DFT results

Crystal; Symmetry; Method; Result
monoclinic Ca2YNbO6; P2_1/c; r2SCAN; "density 4.55 g/cm³; energy above competing phases 10 meV/atom; cohesive energy 6.56 eV/atom"
orthorhombic AcMg4Ga2; Cmmm; r2SCAN; "density 4.62 g/cm³; energy above competing phases 6 meV/atom; cohesive energy 2.64 eV/atom; states at Fermi level 0.41 per eV per atom"
ScTi4N5; C2/m; r2SCAN; "density 5.19 g/cm³; cohesive energy 6.66 eV/atom; states at Fermi level 0.355 per eV per atom"
SrYF5; C2/c; r2SCAN; "density 4.74 g/cm³; cohesive energy 5.86 eV/atom"